When lanthanum silver zinc germanide (LaAgZnGe$_{2}$) (space group I$\bar{4}$m2, #119) is calculated with r2SCAN meta-GGA, the states at the Fermi level is 0.48 per eV per atom.
We ran r2SCAN meta-GGA on intermetallic CaLa$_{3}$Al$_{2}$ (space group Pmc2$_{1}$, #26) and found that its states at the Fermi level is 0.93 per eV per atom.
We ran r2SCAN+rVV10 on strontium lanthanum arsenide (SrLa$_{3}$As$_{4}$) (space group P2/c, #13) and found that its states at the Fermi level is 0.76 per eV per atom.
We ran r2SCAN meta-GGA on Ti2Ni4GaAl (space group P-3m1) and found that its states at the Fermi level is 0.66 per eV per atom.
We ran r2SCAN+U on sodium zinc chromium oxide (Na$_{4}$ZnCr$_{3}$O$_{8}$) (space group R$\bar{3}$m, #166) and found that its states at the Fermi level is 0.34 per eV per atom.
We ran r2SCAN meta-GGA on intermetallic HfMo$_{2}$ (space group I4/mmm, #139) and found that its states at the Fermi level is 0.62 per eV per atom.
We ran r2SCAN meta-GGA on Ba3Bi2ScO9 (space group P-3m1) and found that its states at the Fermi level is 0.14 per eV per atom.
When vanadium sulfide (VS$_{2}$) (space group P6$_{3}$mc, #186) is calculated with r2SCAN+rVV10, the states at the Fermi level is 0.13 per eV per atom.
When intermetallic FeNi (space group Fd$\bar{3}$m, #227) is calculated with r2SCAN meta-GGA, the states at the Fermi level is 0.83 per eV per atom.
We ran r2SCAN meta-GGA on intermetallic Sr$_{2}$Au$_{3}$Zn$_{4}$Al (space group P$\bar{4}$m2, #115) and found that its states at the Fermi level is 0.48 per eV per atom.
We ran r2SCAN meta-GGA on Y2Al3Si2 (space group C2/m) and found that its states at the Fermi level is 0.27 per eV per atom.
When Cr3(P2O7)2 (space group P21/c) is calculated with r2SCAN+U, the states at the Fermi level is 0.18 per eV per atom.
We ran r2SCAN meta-GGA on intermetallic Cr$_{2}$Pt$_{9}$Zn (space group P4/mmm, #123) and found that its states at the Fermi level is 0.95 per eV per atom.
We ran r2SCAN meta-GGA on PdPt2Cu (space group R-3m) and found that its states at the Fermi level is 0.98 per eV per atom.
We ran r2SCAN meta-GGA on yttrium tin carbide (Y$_{2}$SnC) (space group R$\bar{3}$m, #166) and found that its states at the Fermi level is 0.27 per eV per atom.
We ran r2SCAN meta-GGA on Ti2MoC3 (space group Pnma) and found that its states at the Fermi level is 0.28 per eV per atom.